First-principles data

We ran r2SCAN on the neutral O interstitial (O_{i}) in AlAsIn5N5 (P3m1) (36-atom host supercell) (remark: doubtful: a reported test of magnetic order or of stability may not show what is said of it) and found that its maximum change in position of a host atom is 1.656 Å.
When a neutral Ge-site vacancy (VGe) (7-fold site) in Ge7Ru3 (Im-3m) (supercell of 40 atoms, under germanium-rich conditions) is calculated with PBEsol, the defect formation enthalpy ΔH_f is 2.38 eV.
We ran HSE06+BSE on AlGaMgS3Te (P1) and found that its BSE refractive index at 589 nm is 2.632.
When the (100) surface plane of AgBiF2S (Cmcm) (t_film = 3.8 Å) is calculated with r2SCAN, the EA is 3.02 eV.
When BeCd4S2Te3 (Cm) is calculated with HSE06, the volume is 28.6 Å3/atom.
We ran SevenNet-0 (machine-learned potential) on Au15Pt (P-6m2) and found that its formation energy is 0.01 eV atom⁻¹.
We ran PET-OMat-S (machine-learned potential) on Fe on the Cu site (FeCu) (site 2 of 2) in Cu2TeY2 (P-6m2) (substituted fraction x = 1/12) and found that its ΔE_sub is 0.67 eV.
We ran HISS on Ag2Mg6Pt (P-3m1) and found that its calculated band gap E_g is 0.00 eV.
We ran HSE06 on Br on the O site (BrO) (3-fold site) in HfO2 (Pca2_1) (substituted fraction x = 1/16) and found that its unit-cell edge length a is 5.331 Å, its b is 5.141 Å, its lattice parameter c is 5.174 Å, its mean dopant–neighbour distance over the 3 closest atoms is 2.505 Å and its relative change in mean atomic volume is 5.796 %.
We ran PBEsol on the (110) surface of AgSn (I4/m) (22.5 Å film) and found that its surface energy per unit area is 0.48 J/m2.
We ran HSE06 on a neutral As-on-Ga antisite (site 4 of 6) in Ga3P2As (P3m1) (48-atom cell, from the pure elements) (remark: doubtful: it includes the strain energy of another functional's geometry) and found that its defect formation enthalpy ΔH_f is 2.71 eV.
We ran rev-vdW-DF2 on a sheet of In2TeSe (P-3m1) (2 layers) and found that its energy of cleavage is 0.24 J/m2.
We ran r2SCAN on the (100) surface plane of Ge2LaMnPd (I-4m2) (t_film = 6.4 Å) and found that its magnetic moment is 0.78 μB per atom.
When the (10-10) surface of ScTiNi (P-62m) (14.5 Å film) is calculated with r2SCAN (remark: doubtful: it includes the strain energy of another functional's geometry), the surface energy per unit area is 2.13 J/m2.
We ran HSE06 on KLi2SbSe4 (I-42m) and found that its unit-cell edge length a is 7.028 Å, its lattice parameter c is 8.987 Å, its calculated density is 3.671 g/cm³, its avg. NN distance r_NN is 2.624 Å and its minimum nearest-neighbour distance is 2.479 Å.
We ran vdW-DF-cx on Ru2Ag3AuO10 (Pmm2) and found that its magnetic moment is 0.02 μB per atom.
We ran PBEsol on a (110)-oriented film of BaPdS2 (slab thickness of about 11 Å) and found that its EA is 2.90 eV.
When neutral antisite Au on the Sc sublattice (AuSc) in AlAu4ScZn2 (R-3m) (32-atom host supercell) is calculated with PBEsol, the density of states within about 0.4 eV of the Fermi energy is 0.343 states/eV per atom.
We ran r2SCAN on Rh5Ga2Ge (Pbam) and found that its unit-cell edge length a is 5.309 Å, its b is 10.16 Å and its lattice parameter c is 4.087 Å.
We ran PBEsol on the (100) surface of Sc4SbTe3 (I4/mmm) (8.7 Å film) and found that its density of states within about 0.2 eV of the Fermi energy is 0.587 states/eV per atom.
We ran vdW-DF2 on LaCrO4 (P21/c) (remark: doubtful: it includes the strain energy of another functional's geometry) and found that its formation energy is -2.99 eV atom⁻¹.
When B1 CaTe is calculated with r2SCAN, the bulk modulus B_0 is 40 GPa. Measurements on it find a bulk modulus of 42 GPa (NaCl type, mean cation polyhedral modulus, equals crystal's by symmetry).
We ran MACE-MPA-0 (machine-learned potential) on PdPt3Te8 (R-3) and found that its elastic stiffness coefficient c44 is 27.23 GPa, its highest phonon frequency at q = 0 for the cell used in the calculation is 133.4 cm-1, its Poisson's ratio (Hill) is 0.341, its polycrystalline longitudinal sound velocity is 3.313 km s⁻¹, its v_t (polycrystal) is 1.627 km s⁻¹ and its elastic Debye temperature θ_D is 185.7 K.
We ran PBEsol on AuClFrI2 (I4/mmm) (remark: without LO-TO splitting) and found that its ω_max(Γ) is 326 cm-1.